First-principles data

Within r2SCAN, RuP4H4 (I222) is found to have a ρ_calc of 3.48 g cm⁻³, an energy relative to the most stable decomposition products of 45 meV/atom and an E_coh of 3.49 eV atom⁻¹.

Within PBE, LuCdF5 (P63/mmc) is found to have a magnetic moment per atom of 0.00 μB per atom.

Within r2SCAN, LaIrPtSi2 (P4/nmm) is found to have an E_f of -1.19 eV atom⁻¹.

Sc2Ni3Be (P63/mmc) was studied in r2SCAN, where its bulk modulus equals 138 GPa.

Within rev-vdW-DF2, KMoO3 (Pm-3m) is found to have an E_f of -2.23 eV atom⁻¹.

Na2PbO3 (Immm) was studied in r2SCAN, where its theoretical band gap Eg equals 0.59 eV.

Th(SeO3)2 (C2/c) was studied in r2SCAN, where its ρ_calc equals 5.54 g cm⁻³, its energy relative to the most stable decomposition products equals 17 meV/atom and its E_coh equals 5.07 eV atom⁻¹.

Be3SiO5 (P21) was studied in r2SCAN, where its E_f equals -2.90 eV atom⁻¹.

Within r2SCAN+U, CrTiF5 (C2/c) is found to have a spin polarisation of the current along its most favourable direction of 0.0 %, a largest altermagnetic band splitting of 0.00 eV, an average altermagnetic (AM) splitting of opposite-spin bands of 0.000 eV and an energy of the lowest non-altermagnetic order relative to the lowest altermagnetic order of -3.6 meV per magnetic atom.

Within r2SCAN, K2HgSnTe4 (I-42m) is found to have an E_f of -0.70 eV atom⁻¹.

InCrSe3 (R3m) was studied in r2SCAN+rVV10, where its V/N equals 22.9 Å^3/atom.

Ni3OsO6 (R3) was studied in r2SCAN, where its magnetic moment per atom equals 0.00 μB per atom.

Ca2Au9Zn8 (R-3m) was studied in r2SCAN, where its magnetic moment per atom equals 0.00 μB per atom.

BaGa2Te4 (Cccm) was studied in HSE06, where its theoretical minimum direct band gap equals 1.34 eV.

Within PBEsol, at the excited state's structure, BaBeO2 (Cmce) is found to have an energy gap from the Ce³⁺ 5d level up to the bottom of the conduction band of 0.98 eV.

BiMgO2Cl (P21/m) was studied in r2SCAN+rVV10, where its V/N equals 17.6 Å^3/atom.

Within r2SCAN, YAl4C4 (P-3m1) is found to have an E_f of -0.26 eV atom⁻¹.

Within r2SCAN, BaPb2WO6 (P21/m) is found to have a V/N of 19.9 Å^3/atom.

SbSeOF7 (Cm) was studied in r2SCAN, where its ρ_calc equals 3.66 g cm⁻³, its energy relative to the most stable decomposition products equals -35 meV/atom and its E_coh equals 3.47 eV atom⁻¹.

Within HSE06, RbZn4SbAs2 (P4/nmm) is found to have a theoretical minimum direct band gap of 0.18 eV.

Ba3Be2Si2O9 (C2) was studied in PBEsol, at 300 K with vibrations, where its vibrationally corrected PBEsol equilibrium volume at room temperature equals 14.53 Å^3/atom.

MnRhBe2 (Fm-3m) was studied in PBE, where its maximum local magnetic moment equals 2.88 Bohr magnetons, its magnetization equals 0.86 T, its magnitude of the spin polarization at the Fermi level equals 24 % and its E(lowest non-FM order) − E(FM) equals 77 meV per magnetic atom.

Within r2SCAN+D4, Lu2Ag2OSe3 (P21) is found to have a magnetic moment per atom of 0.00 μB per atom.

NaAg(CN)2 (C2/c) was studied in HSE06, where its theoretical band gap Eg equals 3.70 eV.